Simulation summary

Crystal; Space group; System; Theory; Result
wurtzite aluminum nitride; -; substitutional Si impurity at the N site, charge +1, spin 1, about Cs symmetry, nucleus: N with 4 Al at 1.87 to 1.91 Å, 3.14 Å from the atom with the most spin, mean of 2 alike; DD-PBE0 on HSE06 geometries; "isotropic ¹⁴N hyperfine coupling a 6.20 MHz; axial ¹⁴N hyperfine coupling b (A∥ = a + 2b) 2.05 MHz; quadrupole coupling eQVzz/h of ¹⁴N 0.26 MHz; net spin on the atom (in its Voronoi cell) 0.076 electrons"
wurtzite gallium nitride; P63mc; complex of a vacancy on the Ga sublattice and a substitutional Mg impurity at the Ga site, charge -1, spin 3/2, about C1 symmetry, nucleus: N with 3 Ga at 1.93 to 1.94 Å, 3.6 Å from the atom with the most spin; PBEsol on HSE06 geometries; "isotropic ¹⁴N hyperfine coupling a 7.86 MHz; axial ¹⁴N hyperfine coupling b (A∥ = a + 2b) 9.68 MHz; quadrupole coupling eQVzz/h of ¹⁴N 2.46 MHz; net spin on the atom (in its Voronoi cell) 0.651 electrons"
β-silicon nitride; -; complex of a substitutional C impurity at the Si site and a substitutional B impurity at the Si site, charge 0, spin 1/2, about C1 symmetry, nucleus: N with 3 Si at 1.75 to 1.76 Å, 2.78 Å from the atom with the most spin; PBEsol on HSE06 geometries; "isotropic ¹⁴N hyperfine coupling a 4.99 MHz; axial ¹⁴N hyperfine coupling b (A∥ = a + 2b) 5.06 MHz; quadrupole coupling eQVzz/h of ¹⁴N -1.59 MHz; net spin on the atom (in its Voronoi cell) 0.094 electrons"
zinc blende boron nitride; -; interstitial H, charge 0, spin 1/2, about C3v symmetry, nucleus: N with 4 B at 1.55 to 1.56 Å, 3.66 Å from the atom with the most spin, mean of 3 alike; HSE06; "isotropic ¹⁴N hyperfine coupling a 8.52 MHz; axial ¹⁴N hyperfine coupling b (A∥ = a + 2b) 0.47 MHz; quadrupole coupling eQVzz/h of ¹⁴N -0.24 MHz; field-gradient asymmetry η 0.14; net spin on the atom (in its Voronoi cell) 0.009 electrons; net s spin on the atom (in its PAW sphere) 0.003 electrons"